First-principles data

At the Boltzmann equation in the hybrid HSE06 level, the magnesium manganese telluride MgMnTe2 (P-4m2) (temperature: 300) (remark: without scattering by spins) shows an average lattice thermal conductivity at 300 K from the Boltzmann transport equation (HSE06) of 12.18 W m⁻¹ K⁻¹, a min. principal κL (300 K, BTE, HSE06) of 11.80 W m⁻¹ K⁻¹ and a lattice thermal conductivity anisotropy ratio κ_max/κ_min at 300 K (BTE, HSE06) of 1.09. At the Boltzmann equation in the hybrid HSE06 level, HgMgTeSe (R3m) (temperature: 300) shows an average lattice thermal conductivity at 300 K from the Boltzmann transport equation (HSE06) of 2.92 W m⁻¹ K⁻¹, a min. principal κL (300 K, BTE, HSE06) of 2.27 W m⁻¹ K⁻¹, a lattice thermal conductivity anisotropy ratio κ_max/κ_min at 300 K (BTE, HSE06) of 1.43, an average fractional linewidth Γ/ω at T = 300 K from the HSE06 phonon BTE of 3.86 % and a proportion of lattice thermal conductivity due to interband phonon tunnelling at 300 K (Boltzmann transport, HSE06) of 2.59 %. At the Boltzmann equation in the hybrid HSE06 level, ZrSi2O6 (C2/c) (temperature: 300) shows an average lattice thermal conductivity at 300 K from the Boltzmann transport equation (HSE06) of 10.01 W m⁻¹ K⁻¹, a min. principal κL (300 K, BTE, HSE06) of 8.15 W m⁻¹ K⁻¹, a lattice thermal conductivity anisotropy ratio κ_max/κ_min at 300 K (BTE, HSE06) of 1.59, an average fractional linewidth Γ/ω at T = 300 K from the HSE06 phonon BTE of 1.15 % and a proportion of lattice thermal conductivity due to interband phonon tunnelling at 300 K (Boltzmann transport, HSE06) of 3.36 %. At the Boltzmann equation in the hybrid HSE06 level, the bismuth magnesium iron oxide BiMg2FeO6 (R3) (temperature: 300) (remark: without scattering by spins) shows an average lattice thermal conductivity at 300 K from the Boltzmann transport equation (HSE06) of 8.12 W m⁻¹ K⁻¹, a min. principal κL (300 K, BTE, HSE06) of 7.79 W m⁻¹ K⁻¹ and a lattice thermal conductivity anisotropy ratio κ_max/κ_min at 300 K (BTE, HSE06) of 1.13. According to Boltzmann equation in the hybrid HSE06, the silver zinc gallium telluride AgZnGaTe3 (I-42d) (temperature: 300, grain: 20) has an average lattice thermal conductivity at 300 K from the Boltzmann transport equation (HSE06) of 2.99 W m⁻¹ K⁻¹, a min. principal κL (300 K, BTE, HSE06) of 2.55 W m⁻¹ K⁻¹, a lattice thermal conductivity anisotropy ratio κ_max/κ_min at 300 K (BTE, HSE06) of 1.26, an average fractional linewidth Γ/ω at T = 300 K from the HSE06 phonon BTE of 1.88 % and a HSE06 mean lattice thermal conductivity κ_lat at 300 K including boundary scattering in 20 nm grains of 0.845 W m⁻¹ K⁻¹. At the Boltzmann equation in the hybrid HSE06 level, Ba6YMnB6O18 (P-1) (temperature: 300) (remark: without scattering by spins) shows an average lattice thermal conductivity at 300 K from the Boltzmann transport equation (HSE06) of 1.88 W m⁻¹ K⁻¹, a min. principal κL (300 K, BTE, HSE06) of 1.75 W m⁻¹ K⁻¹ and a lattice thermal conductivity anisotropy ratio κ_max/κ_min at 300 K (BTE, HSE06) of 1.19. According to Boltzmann equation in the hybrid HSE06, LiCrP2O7 (C2) (temperature: 300) (remark: without scattering by spins) has an average lattice thermal conductivity at 300 K from the Boltzmann transport equation (HSE06) of 4.22 W m⁻¹ K⁻¹, a min. principal κL (300 K, BTE, HSE06) of 2.98 W m⁻¹ K⁻¹ and a lattice thermal conductivity anisotropy ratio κ_max/κ_min at 300 K (BTE, HSE06) of 1.86. At the Boltzmann equation in the hybrid HSE06 level, spinel zinc gallium oxide (Fd-3m) (temperature: 300, grain: 10) shows an average lattice thermal conductivity at 300 K from the Boltzmann transport equation (HSE06) of 23.42 W m⁻¹ K⁻¹, a min. principal κL (300 K, BTE, HSE06) of 23.42 W m⁻¹ K⁻¹, a lattice thermal conductivity anisotropy ratio κ_max/κ_min at 300 K (BTE, HSE06) of 1.00, an average fractional linewidth Γ/ω at T = 300 K from the HSE06 phonon BTE of 1.59 %, a proportion of lattice thermal conductivity due to interband phonon tunnelling at 300 K (Boltzmann transport, HSE06) of 3.14 % and a direction-averaged κL for 10 nm grains at 300 K from the HSE06 phonon BTE of 3.76 W m⁻¹ K⁻¹. When it is measured, the thermal conductivity is 22.13 W/(m K) (spinel, single crystal, 298 K). At the Boltzmann equation in the hybrid HSE06 level, InZnAsSe (Pmn2_1) (temperature: 300) shows an average lattice thermal conductivity at 300 K from the Boltzmann transport equation (HSE06) of 10.23 W m⁻¹ K⁻¹, a min. principal κL (300 K, BTE, HSE06) of 9.58 W m⁻¹ K⁻¹, a lattice thermal conductivity anisotropy ratio κ_max/κ_min at 300 K (BTE, HSE06) of 1.11, a HSE06 average phonon linewidth-to-frequency ratio at 300 K of 1.2 % and an off-diagonal share of the phonon thermal conductivity at 300 K calculated with HSE06 of 0.89 %. According to Boltzmann equation in the hybrid HSE06, AgMg2GaS4 (I-42m) (temperature: 300) has an average lattice thermal conductivity at 300 K from the Boltzmann transport equation (HSE06) of 3.66 W m⁻¹ K⁻¹, a min. principal κL (300 K, BTE, HSE06) of 3.39 W m⁻¹ K⁻¹, a lattice thermal conductivity anisotropy ratio κ_max/κ_min at 300 K (BTE, HSE06) of 1.12 and an average fractional linewidth Γ/ω at T = 300 K from the HSE06 phonon BTE of 2.00 %. At the Boltzmann equation in the hybrid HSE06 level, MgHgTe2 (R3m) (temperature: 300) shows an average lattice thermal conductivity at 300 K from the Boltzmann transport equation (HSE06) of 2.53 W m⁻¹ K⁻¹, a min. principal κL (300 K, BTE, HSE06) of 2.03 W m⁻¹ K⁻¹, a lattice thermal conductivity anisotropy ratio κ_max/κ_min at 300 K (BTE, HSE06) of 1.36, an average fractional linewidth Γ/ω at T = 300 K from the HSE06 phonon BTE of 3.99 % and a proportion of lattice thermal conductivity due to interband phonon tunnelling at 300 K (Boltzmann transport, HSE06) of 2.78 %. According to Boltzmann equation in the hybrid HSE06, ZnBe3Te4 (P-43m) (temperature: 300) has an average lattice thermal conductivity at 300 K from the Boltzmann transport equation (HSE06) of 25.66 W m⁻¹ K⁻¹, a min. principal κL (300 K, BTE, HSE06) of 25.66 W m⁻¹ K⁻¹, a lattice thermal conductivity anisotropy ratio κ_max/κ_min at 300 K (BTE, HSE06) of 1.00 and an average fractional linewidth Γ/ω at T = 300 K from the HSE06 phonon BTE of 0.41 %. At the Boltzmann equation in the hybrid HSE06 level, chromous orthosilicate (Fddd) (temperature: 300) (remark: without scattering by spins) shows an average lattice thermal conductivity at 300 K from the Boltzmann transport equation (HSE06) of 14.72 W m⁻¹ K⁻¹, a min. principal κL (300 K, BTE, HSE06) of 6.39 W m⁻¹ K⁻¹ and a lattice thermal conductivity anisotropy ratio κ_max/κ_min at 300 K (BTE, HSE06) of 3.59. At the Boltzmann equation in the hybrid HSE06 level, zinc blende ZnSe (F-43m) (temperature: 300) shows an average lattice thermal conductivity at 300 K from the Boltzmann transport equation (HSE06) of 19.22 W m⁻¹ K⁻¹, a min. principal κL (300 K, BTE, HSE06) of 19.22 W m⁻¹ K⁻¹, a lattice thermal conductivity anisotropy ratio κ_max/κ_min at 300 K (BTE, HSE06) of 1.00, an average fractional linewidth Γ/ω at T = 300 K from the HSE06 phonon BTE of 0.90 % and a proportion of lattice thermal conductivity due to interband phonon tunnelling at 300 K (Boltzmann transport, HSE06) of 1.00 %. In experiments on it, the thermal conductivity is 18 W/(m K) (cubic, single crystal). At the Boltzmann equation in the hybrid HSE06 level, the magnesium zinc telluride Mg2ZnTe3 (Cc) (temperature: 300) shows an average lattice thermal conductivity at 300 K from the Boltzmann transport equation (HSE06) of 10.67 W m⁻¹ K⁻¹, a min. principal κL (300 K, BTE, HSE06) of 10.16 W m⁻¹ K⁻¹, a lattice thermal conductivity anisotropy ratio κ_max/κ_min at 300 K (BTE, HSE06) of 1.12 and an average fractional linewidth Γ/ω at T = 300 K from the HSE06 phonon BTE of 0.96 %. At the Boltzmann equation in the hybrid HSE06 level, magnesiochromite (magnesium chromite) (temperature: 300) (remark: without scattering by spins) shows an average lattice thermal conductivity at 300 K from the Boltzmann transport equation (HSE06) of 60.43 W m⁻¹ K⁻¹, a min. principal κL (300 K, BTE, HSE06) of 60.43 W m⁻¹ K⁻¹ and a lattice thermal conductivity anisotropy ratio κ_max/κ_min at 300 K (BTE, HSE06) of 1.00. According to Boltzmann equation in the hybrid HSE06, Hg2BeTe3 (Cmc21) (temperature: 300) has an average lattice thermal conductivity at 300 K from the Boltzmann transport equation (HSE06) of 1.26 W m⁻¹ K⁻¹, an average fractional linewidth Γ/ω at T = 300 K from the HSE06 phonon BTE of 3.35 % and a proportion of lattice thermal conductivity due to interband phonon tunnelling at 300 K (Boltzmann transport, HSE06) of 5.80 %. At the Boltzmann equation in the hybrid HSE06 level, Cu2SiTe2S (Cmc2_1) (temperature: 300) shows an average lattice thermal conductivity at 300 K from the Boltzmann transport equation (HSE06) of 3.62 W m⁻¹ K⁻¹, a min. principal κL (300 K, BTE, HSE06) of 3.12 W m⁻¹ K⁻¹, a lattice thermal conductivity anisotropy ratio κ_max/κ_min at 300 K (BTE, HSE06) of 1.37, an average fractional linewidth Γ/ω at T = 300 K from the HSE06 phonon BTE of 2.66 % and a proportion of lattice thermal conductivity due to interband phonon tunnelling at 300 K (Boltzmann transport, HSE06) of 2.29 %. At the Boltzmann equation in the hybrid HSE06 level, Y2CTe (P6_3/mmc) (temperature: 300) (remark: without scattering by electrons; metallic, and in good metals electrons carry most of the heat; the lattice part leaves out scattering by electrons, so may be too high) shows an average lattice thermal conductivity at 300 K from the Boltzmann transport equation (HSE06) of 5.42 W m⁻¹ K⁻¹, a min. principal κL (300 K, BTE, HSE06) of 5.17 W m⁻¹ K⁻¹ and a lattice thermal conductivity anisotropy ratio κ_max/κ_min at 300 K (BTE, HSE06) of 1.15. According to Boltzmann equation in the hybrid HSE06, cubic zinc(II) sulfide (temperature: 300, grain: 20) has an average lattice thermal conductivity at 300 K from the Boltzmann transport equation (HSE06) of 35.35 W m⁻¹ K⁻¹, a min. principal κL (300 K, BTE, HSE06) of 35.35 W m⁻¹ K⁻¹, a lattice thermal conductivity anisotropy ratio κ_max/κ_min at 300 K (BTE, HSE06) of 1.00, an average fractional linewidth Γ/ω at T = 300 K from the HSE06 phonon BTE of 1.93 %, a proportion of lattice thermal conductivity due to interband phonon tunnelling at 300 K (Boltzmann transport, HSE06) of 1.00 % and a HSE06 mean lattice thermal conductivity κ_lat at 300 K including boundary scattering in 20 nm grains of 4.39 W m⁻¹ K⁻¹. In the lab, it shows a thermal conductivity of 27 W/(m K) (cubic, single crystal, undoped). At the Boltzmann equation in the hybrid HSE06 level, the barium iridium oxide Ba3Ir2O9 (R-3c) (temperature: 300) (remark: without scattering by spins) shows an average lattice thermal conductivity at 300 K from the Boltzmann transport equation (HSE06) of 0.984 W m⁻¹ K⁻¹, a min. principal κL (300 K, BTE, HSE06) of 0.96 W m⁻¹ K⁻¹ and a lattice thermal conductivity anisotropy ratio κ_max/κ_min at 300 K (BTE, HSE06) of 1.08. At the Boltzmann equation in the hybrid HSE06 level, the lithium nickel aluminum oxide LiNi3AlO5 (C2/m) (temperature: 300) (remark: without scattering by spins) shows an average lattice thermal conductivity at 300 K from the Boltzmann transport equation (HSE06) of 10.64 W m⁻¹ K⁻¹, a min. principal κL (300 K, BTE, HSE06) of 8.96 W m⁻¹ K⁻¹ and a lattice thermal conductivity anisotropy ratio κ_max/κ_min at 300 K (BTE, HSE06) of 1.37. At the Boltzmann equation in the hybrid HSE06 level, the scandium gallium oxide ScGaO3 (P6_3cm) (temperature: 300) shows an average lattice thermal conductivity at 300 K from the Boltzmann transport equation (HSE06) of 11.86 W m⁻¹ K⁻¹, a min. principal κL (300 K, BTE, HSE06) of 11.75 W m⁻¹ K⁻¹, a lattice thermal conductivity anisotropy ratio κ_max/κ_min at 300 K (BTE, HSE06) of 1.03, an average fractional linewidth Γ/ω at T = 300 K from the HSE06 phonon BTE of 1.91 % and a proportion of lattice thermal conductivity due to interband phonon tunnelling at 300 K (Boltzmann transport, HSE06) of 7.15 %. At the Boltzmann equation in the hybrid HSE06 level, La2Pd2O7 (Fd-3m) (temperature: 300) shows an average lattice thermal conductivity at 300 K from the Boltzmann transport equation (HSE06) of 9.12 W m⁻¹ K⁻¹, a min. principal κL (300 K, BTE, HSE06) of 9.12 W m⁻¹ K⁻¹, a lattice thermal conductivity anisotropy ratio κ_max/κ_min at 300 K (BTE, HSE06) of 1.00, an average fractional linewidth Γ/ω at T = 300 K from the HSE06 phonon BTE of 1.50 % and a proportion of lattice thermal conductivity due to interband phonon tunnelling at 300 K (Boltzmann transport, HSE06) of 6.03 %. At the Boltzmann equation in the hybrid HSE06 level, rock salt manganese monoxide (Fm-3m) (temperature: 300) (remark: without scattering by spins) shows an average lattice thermal conductivity at 300 K from the Boltzmann transport equation (HSE06) of 12.81 W m⁻¹ K⁻¹, a min. principal κL (300 K, BTE, HSE06) of 12.81 W m⁻¹ K⁻¹ and a lattice thermal conductivity anisotropy ratio κ_max/κ_min at 300 K (BTE, HSE06) of 1.00. In the lab, it shows a thermal conductivity of 11.8 W/(m K) (manganosite, 298 K). According to Boltzmann equation in the hybrid HSE06, the lutetium uranium oxide Lu2UO6 (Immm) (temperature: 300) has an average lattice thermal conductivity at 300 K from the Boltzmann transport equation (HSE06) of 6.58 W m⁻¹ K⁻¹, a min. principal κL (300 K, BTE, HSE06) of 6.23 W m⁻¹ K⁻¹, a lattice thermal conductivity anisotropy ratio κ_max/κ_min at 300 K (BTE, HSE06) of 1.12, an average fractional linewidth Γ/ω at T = 300 K from the HSE06 phonon BTE of 3.90 % and a proportion of lattice thermal conductivity due to interband phonon tunnelling at 300 K (Boltzmann transport, HSE06) of 12.00 %. At the Boltzmann equation in the hybrid HSE06 level, BiAlO3 (Pcca) (temperature: 300) shows an average lattice thermal conductivity at 300 K from the Boltzmann transport equation (HSE06) of 4.37 W m⁻¹ K⁻¹, a min. principal κL (300 K, BTE, HSE06) of 2.66 W m⁻¹ K⁻¹, a lattice thermal conductivity anisotropy ratio κ_max/κ_min at 300 K (BTE, HSE06) of 2.29, an average fractional linewidth Γ/ω at T = 300 K from the HSE06 phonon BTE of 2.11 % and a proportion of lattice thermal conductivity due to interband phonon tunnelling at 300 K (Boltzmann transport, HSE06) of 11.05 %. At the Boltzmann equation in the hybrid HSE06 level, the barium scandium oxide Ba2Sc2O5 (Ima2) (temperature: 300) shows an average lattice thermal conductivity at 300 K from the Boltzmann transport equation (HSE06) of 2.85 W m⁻¹ K⁻¹, a min. principal κL (300 K, BTE, HSE06) of 2.40 W m⁻¹ K⁻¹, a lattice thermal conductivity anisotropy ratio κ_max/κ_min at 300 K (BTE, HSE06) of 1.40, a HSE06 average phonon linewidth-to-frequency ratio at 300 K of 4.1 % and a proportion of lattice thermal conductivity due to interband phonon tunnelling at 300 K (Boltzmann transport, HSE06) of 16.97 %. According to Boltzmann equation in the hybrid HSE06, the zinc beryllium telluride ZnBeTe2 (I-42d) (temperature: 300) has an average lattice thermal conductivity at 300 K from the Boltzmann transport equation (HSE06) of 16.17 W m⁻¹ K⁻¹, a min. principal κL (300 K, BTE, HSE06) of 15.46 W m⁻¹ K⁻¹, a lattice thermal conductivity anisotropy ratio κ_max/κ_min at 300 K (BTE, HSE06) of 1.07, an average fractional linewidth Γ/ω at T = 300 K from the HSE06 phonon BTE of 0.49 % and a proportion of lattice thermal conductivity due to interband phonon tunnelling at 300 K (Boltzmann transport, HSE06) of 0.85 %. At the Boltzmann equation in the hybrid HSE06 level, the magnesium cadmium selenide Mg4CdSe5 (P3m1) (temperature: 300) shows an average lattice thermal conductivity at 300 K from the Boltzmann transport equation (HSE06) of 8.93 W m⁻¹ K⁻¹, a min. principal κL (300 K, BTE, HSE06) of 4.54 W m⁻¹ K⁻¹, a lattice thermal conductivity anisotropy ratio κ_max/κ_min at 300 K (BTE, HSE06) of 2.45 and an average fractional linewidth Γ/ω at T = 300 K from the HSE06 phonon BTE of 1.02 %. According to Boltzmann equation in the hybrid HSE06, the mercury zinc sulfide Hg2ZnS3 (Cmc2_1) (temperature: 300) has an average lattice thermal conductivity at 300 K from the Boltzmann transport equation (HSE06) of 1.44 W m⁻¹ K⁻¹, an average fractional linewidth Γ/ω at T = 300 K from the HSE06 phonon BTE of 3.34 % and a proportion of lattice thermal conductivity due to interband phonon tunnelling at 300 K (Boltzmann transport, HSE06) of 7.58 %. At the Boltzmann equation in the hybrid HSE06 level, the gallium aluminum antimonide GaAlSb2 (P-4m2) (temperature: 300, grain: 20) shows an average lattice thermal conductivity at 300 K from the Boltzmann transport equation (HSE06) of 45.78 W m⁻¹ K⁻¹, a min. principal κL (300 K, BTE, HSE06) of 43.04 W m⁻¹ K⁻¹, a lattice thermal conductivity anisotropy ratio κ_max/κ_min at 300 K (BTE, HSE06) of 1.10, an average fractional linewidth Γ/ω at T = 300 K from the HSE06 phonon BTE of 0.40 %, a proportion of lattice thermal conductivity due to interband phonon tunnelling at 300 K (Boltzmann transport, HSE06) of 0.06 % and a HSE06 mean lattice thermal conductivity κ_lat at 300 K including boundary scattering in 20 nm grains of 4.03 W m⁻¹ K⁻¹.